A S–vacancy defect pair (SO–VSi) in alpha-quartz silicon(IV) oxide (charge 0, C1 symmetry, local vibrational mode: the 2nd highest of 2, mostly of atoms other than the defect's S, in a phonon gap) was studied in PBEsol at r²SCAN's lattice (remark: its lab check passed, but had no case like this; the defect's name may not fit its relaxed structure), where its harmonic vibrational frequency equals 898 cm⁻¹.